Simulation summary

Within GGA-PBEsol, aluminum at a Σ = 17 (410)[001] symmetrical tilt boundary in an fcc copper bicrystal (one solute atom per 0.79 nm²) (remark: the same calculation in r2SCAN missed its lab check) is found to have an impurity segregation energy from substitutional solution in bulk copper, energetically most favourable site (negative if bound) of -0.23 eV.
Within r2SCAN meta-GGA, Co at the Ta-terminated Cu(111)/B1-TaN(111) coincidence interface (substituting on the most open Cu site, one solute atom per 0.72 nm², matched at 13:9 surface cells, rotated by 13.9°, TaN strained by -2.3% and -2.3%) (remark: not checked against measurements; an idealized interface, with no sites tried inside the TaN; the partner has distorted) is found to have an energy change on moving the solute from a substitutional site in bulk Cu to the segregation site of -0.26 eV.